DFT results

r2SCAN meta-GGA predicts that Cu4Tb3Si4 in Immm has a TCR at room temperature of 0.37 % per K, an electrical resistivity at 77 K of 3.1 μΩ·cm, a 8 nm wire resistivity at room temperature along the best of three axes of 32 μΩ·cm, a current-weighted carrier mean free path ℓ (300 K) of 15 nm, a transport relaxation time τ_tr (Drude model, 300 K) of 23 fs and an electronic thermal conductivity from the Wiedemann–Franz law at room temperature of 35 W/mK.

r2SCAN meta-GGA gives K2NiF4-type ZrBa2O4 a constant-volume temperature coefficient of the bandgap at room temperature of -0.40 meV/K, a zero-point vibrational correction to the bandgap without lattice expansion of -433 meV and a phonon-induced band gap shift at room temperature (fixed lattice, including zero-point motion) of -488 meV.

r2SCAN meta-GGA gives BiAsO4 in P21/c a closest As–O contact distance of 1.67 Å and a closest Bi–O contact distance of 2.32 Å.

r2SCAN+U and HSE06 predicts that WMnSr2O6 in P21/c has an ε_∞ of 4.28, an ionic contribution to the dielectric constant of 21.5, a refractive index of 2.07, a birefringence Δn of 0.007, a reflectivity below the band gap of 0.121 and an α_el of 16.2 Å³ per formula unit.

r2SCAN meta-GGA gives Ba2NaIO6 in Fm-3m a specific heat capacity at constant volume c_V (T = 298 K) of 0.380 kJ/(kg K).

r2SCAN with spin–orbit coupling gives ZnCu2SiTe2Se2 in C2 (remark: The undoped crystal's own electrons and holes change the coefficient by 10 μV/K or more up to 10¹⁸ per cm³ at 600 K and up to 10¹⁹ at 900 K, and the second set's often at heavier doping and lower temperature too. Those values, of which some even have their sign reversed, hang on the gap, and on giving electrons and holes the same relaxation time. r2SCAN usually makes a gap too narrow. HSE06 gives these bands a gap of 1.24 eV) an intrinsic thermopower at 600 K of -354 μV K⁻¹ and an intrinsic thermopower at 900 K of -237 μV K⁻¹.

r2SCAN with spin–orbit coupling gives MoGa2O6 in P42/mnm (remark: The undoped crystal's own electrons and holes change the coefficient by 10 μV/K or more up to 10¹⁸ per cm³ at 900 K, and the second set's often at heavier doping and lower temperature too. Those values hang on the gap, and on giving electrons and holes the same relaxation time. r2SCAN usually makes a gap too narrow. HSE06 gives these bands a gap of 2.00 eV) an intrinsic thermopower at 600 K with a scattering rate proportional to the density of states of -698 μV K⁻¹ and an intrinsic thermopower at 900 K with a scattering rate proportional to the density of states of -484 μV K⁻¹.

r2SCAN+rVV10 and r2SCAN gives C14H20Cl2N2Na2O7S2 in C2 a maximum squared thickness-shear coupling factor of 1.1 %, a maximum e_31,f of 0.09 C m⁻² and a max. energy harvesting FoM of 0.24 GPa.